Formula  Symmetry  System  Theory  Volume [Å³ per atom]
In1 S1 Y3  Pm-3m, cubic  -  optB86b-vdW  26.9
SrBi2O4  C2/m  +0.75% biaxial strain in the (100) plane  HSE06+D3(BJ)  17.4
Ag1 Ga3 Sc2  P3m1, trigonal  -  DFT (r2SCAN)  18.4
Nb2 Si2 W1  P4/mbm, tetragonal  -  SOGGA11  15.5
Hg1 In4 P4 S1  R3m, rhombohedral  -  DFT (r2SCAN)  25.8
Mg1 O5 Ti1 Zr1  Cmc21, orthorhombic  -  DFT (PBEsol)  12.3
Pb1 S1 Se2 Te1 Zn3  Pm, monoclinic  -  r2SCAN+SOC  26.1
Ir1 Ni1 Pt1 Ta1  Pmmm, orthorhombic  -  DFT (r2SCAN)  14.3